[r2SCAN+rVV10, with independent particles] Gd1 Pd1 Si3 (P2/m): imaginary part of the film's refractive index at 193 nm = 2.16, thin-film refractive index (n) at λ = 193 nm = 1.53
[r2SCAN with the gap of HSE06, with independent particles] Ni1 O9 Os2 Sr3 (P-3m1): imaginary part of the film's refractive index at 193 nm = 0.89, thin-film refractive index (n) at λ = 193 nm = 2.11
[r2SCAN, with independent particles] Ho3Cu4Sn4 (Immm): imaginary part of the film's refractive index at 193 nm = 2.15, thin-film refractive index (n) at λ = 193 nm = 1.32
[r2SCAN+rVV10, with independent particles] Bi3 Si1 Th4 (P2/c): imaginary part of the film's refractive index at 193 nm = 2.51, thin-film refractive index (n) at λ = 193 nm = 1.09
[r2SCAN, with independent particles] Hf2 Ru3 Y1 (P4/mmm): imaginary part of the film's refractive index at 193 nm = 2.62, thin-film refractive index (n) at λ = 193 nm = 2.01, thickness needed to block 193 nm light to OD 3 = 40 nm
[r2SCAN, with independent particles] Ba1 La1 O1 (P4/nmm): imaginary part of the film's refractive index at 193 nm = 0.93, thin-film refractive index (n) at λ = 193 nm = 1.32
[r2SCAN, with independent particles] Ca5 Sn2 (Cccm): imaginary part of the film's refractive index at 193 nm = 1.58, thin-film refractive index (n) at λ = 193 nm = 0.82
[r2SCAN with the gap of HSE06, with independent particles] O12 Os1 Y6 (R-3): imaginary part of the film's refractive index at 193 nm = 0.13, thin-film refractive index (n) at λ = 193 nm = 2.17
[r2SCAN, with independent particles] As7 Cu9 Mn3 Nd2 (P-6): imaginary part of the film's refractive index at 193 nm = 2.23, thin-film refractive index (n) at λ = 193 nm = 1.92
[r2SCAN with the gap of HSE06, with independent particles] Ca3Sc2Ge3O12 garnet: imaginary part of the film's refractive index at 193 nm = 0.09, thin-film refractive index (n) at λ = 193 nm = 2.23
[r2SCAN, with independent particles] Ba7 O2 Sn3 (Cmmm): imaginary part of the film's refractive index at 193 nm = 1.20, thin-film refractive index (n) at λ = 193 nm = 0.92
[r2SCAN, with independent particles] Al1 Co1 Mn2 (F-43m): imaginary part of the film's refractive index at 193 nm = 2.07, thin-film refractive index (n) at λ = 193 nm = 1.93, thickness needed to block 193 nm light to OD 3 = 51 nm
[r2SCAN+rVV10 with the gap of HSE06, with independent particles] Sb1 Sc1 Se3 (R3m): imaginary part of the film's refractive index at 193 nm = 2.01, thin-film refractive index (n) at λ = 193 nm = 1.12
[r2SCAN, with independent particles] Co6 Fe5 Mn1 (Immm): imaginary part of the film's refractive index at 193 nm = 1.62, thin-film refractive index (n) at λ = 193 nm = 1.08, thickness needed to block 193 nm light to OD 3 = 69 nm
[r2SCAN+rVV10, with independent particles] Gd5 S7 (C2/m): imaginary part of the film's refractive index at 193 nm = 1.76, thin-film refractive index (n) at λ = 193 nm = 2.31
[r2SCAN, with independent particles] Cd2 Rh1 Th1 (Fm-3m): imaginary part of the film's refractive index at 193 nm = 1.83, thin-film refractive index (n) at λ = 193 nm = 1.67